DFT results

Task: estimate the r2SCAN+rVV10 result for monoclinic AgSnSbSe3 (P2_1/m, #11).
Answer: elastic stiffness constant C46 -7.3 GPa

Q: What does r2SCAN+rVV10 give for monoclinic Ba3GaSb (C2/m, #12)?
A: The elastic stiffness constant C46 is -4.9 GPa.